- zirconium vanadium nitride ZrVN$_{2}$ [P$\bar{3}$m1], neutral C at an interstitial site (C$_{\mathrm{i}}$), biaxial ε$_{∥}$ = -4.5%, (0001) plane in the ordered lattice's basis, cell size 36 atoms: LDA mean density of states in a window of roughly ±0.4 eV centred on E$_{F}$ 0.483 states/eV per atom
- rhenium tungsten molybdenum oxide ReW$_{2}$MoO$_{12}$ [P4mm]: r²SCAN mean density of states in a window of roughly ±0.4 eV centred on E$_{F}$ 0.131 states/eV per atom
- molybdenum niobium sulfide MoNbS$_{4}$ [P$\bar{6}$m2]: PBE+D3(BJ) mean density of states in a window of roughly ±0.4 eV centred on E$_{F}$ 0.364 states/eV per atom
- Sn3Ge5 [Amm2]: GGA-PBEsol mean density of states in a window of roughly ±0.4 eV centred on E$_{F}$ 0.132 states/eV per atom
- Cd3AuP6 [P-1]: PBE+D3 mean density of states in a window of roughly ±0.4 eV centred on E$_{F}$ 0.263 states/eV per atom
- beta-WB [Cmcm], neutral B vacancy, 28-atom cell: r²SCAN mean density of states in a window of roughly ±0.4 eV centred on E$_{F}$ 0.357 states/eV per atom
- calcium arsenide CaAs$_{3}$ [C2/m]: TPSS mean density of states in a window of roughly ±0.4 eV centred on E$_{F}$ 0.109 states/eV per atom
- Ag (silver) [Fm$\bar{3}$m], substitutional Ba dopant (Ba$_{\mathrm{Ag}}$), x_Ba = 12.5%: GGA-PBE (remark: doubtful: the average over energy may be far from the value at the Fermi level itself, and can even change the other way) mean density of states in a window of roughly ±0.4 eV centred on E$_{F}$ 0.321 states/eV per atom
- intermetallic Li$_{11}$Mg [P$\bar{6}$m2], neutral Li vacancy defect (Vac$_{\mathrm{Li}}$) (site 3 of 6), supercell of 48 atoms: GGA-PBEsol mean density of states in a window of roughly ±0.4 eV centred on E$_{F}$ 0.460 states/eV per atom
- yttrium cobalt boride YCo$_{3}$B$_{2}$ [P6/mmm]: AM05 mean density of states in a window of roughly ±0.4 eV centred on E$_{F}$ 0.603 states/eV per atom
- tin niobium vanadium sulfide SnNbVS$_{6}$ [Cm], neutral S vacancy defect (Va$_{\mathrm{S}}$) (next to 2 Sn and 1 V), supercell of 27 atoms: r2SCAN+D3(BJ) mean density of states in a window of roughly ±0.4 eV centred on E$_{F}$ 0.337 states/eV per atom, spin polarisation in the vicinity of the Fermi level 11.62 %, cell spin magnetic moment 4.786 μ_B, maximum atom-resolved spin moment 1.243 μ_B
- tantalum molybdenum selenide TaMoSe$_{4}$ [P$\bar{6}$m2], neutral Cu at an interstitial site (Cu$_{\mathrm{i}}$), supercell of 24 atoms: r2SCAN+rVV10 (remark: doubtful) mean density of states in a window of roughly ±0.4 eV centred on E$_{F}$ 0.228 states/eV per atom
- intermetallic RuRhAl$_{2}$ [P4/mmm], Mn atom occupying a Ru lattice site (Mn$_{\mathrm{Ru}}$), x_Mn = 25%: GGA-PBEsol mean density of states in a window of roughly ±0.4 eV centred on E$_{F}$ 0.365 states/eV per atom, spin polarisation in the vicinity of the Fermi level -32.89 %, cell spin magnetic moment 2.94 μ_B, maximum atom-resolved spin moment 2.625 μ_B
- Hf3W3Mo2N8 [Pm]: LDA mean density of states in a window of roughly ±0.4 eV centred on E$_{F}$ 0.280 states/eV per atom, formation energy referenced to the Pmn21 phases of W$_{3}$MoN$_{4}$ and Hf$_{3}$MoN$_{4}$ -124.8 meV per atom
- Ba$_{2}$FeNbO$_{6}$ (barium iron niobate) [P4/mmm], F atom occupying an O lattice site (F$_{\mathrm{O}}$) (next to 2 Fe), x_F = 8.33%: LDA (remark: not the ground state) mean density of states in a window of roughly ±0.4 eV centred on E$_{F}$ 0.262 states/eV per atom, spin polarisation in the vicinity of the Fermi level -40.26 %, cell spin magnetic moment 7.794 μ_B, maximum atom-resolved spin moment 3.065 μ_B
- BiNb$_{2}$Ge$_{2}$Sb [P4mm]: GGA-PBE mean density of states in a window of roughly ±0.4 eV centred on E$_{F}$ 0.297 states/eV per atom